DFT results

V$_5$B$_6$ (Cmmm), under biaxial strain of -1.2% in the (001) plane | DFT-PBEsol | V/N: 8.4 Å³ per atom
PbO$_2$ (lead dioxide) (C2/m) | DFT (r2SCAN) | formation energy from the elements: -0.96 eV per atom; vs measured: PbO2 (P42/mnm): formation enthalpy -276.65 kJ/mol (298 K)